Calculated properties

We ran r2SCAN on a Ga atom (bonded to 4 O; 2.70 Å from the defect) at an O vacancy holding one H (charge -1; as H on metal; the missing O was bonded to 3 Ga; nearest metals Ga at 1.8 Å, Ga at 1.8 Å, Ga at 1.9 Å, Zn at 3.6 Å and Ga at 3.6 Å) in amorphous Ga-Zn oxide (Ga:Zn = 5:1) (remark: such values missed their lab check; a learned potential made the glass; metals trap two of the electrons) and found that its gallium-71 quadrupolar coupling C_Q is 19.5 MHz and its quadrupole asymmetry parameter η is 0.05.
When a Ga atom (bonded to 5 O; 3.19 Å from the defect) at an O vacancy with one H 3.0 Å away (charge -1; as H on metal; the missing O was bonded to 3 Ga; the metals nearest to the vacant site are Ga at 1.4 Å, Ga at 1.7 Å, Ga at 2.2 Å, Ga at 3.5 Å and Ga at 3.5 Å) in a-InGaO (In:Ga = 1:5) is calculated with r2SCAN (remark: such values missed their lab check; a learned potential made the glass; metals trap two of the electrons, and in HSE06 such forms are almost never as stable as charge +1; includes a lasting rearrangement of the glass; the sign means little, as η is near 1), the gallium-71 quadrupolar coupling C_Q is 6.9 MHz and the quadrupole asymmetry parameter η is 0.92.
We ran HSE06 on r2SCAN geometries on a Ga atom (bonded to 4 O; 3.65 Å from the defect) at interstitial H (charge -1; as H on metal; nearest metals Ga at 1.5 Å, Zn at 2.4 Å, Ga at 2.5 Å, Ga at 2.9 Å and Ga at 3.3 Å) in amorphous Ga-Zn oxide (Ga:Zn = 2:1) (remark: such values missed their lab check; a learned potential made the glass; usually not the lowest form at this charge) and found that its gallium-71 quadrupolar coupling C_Q is 14.5 MHz.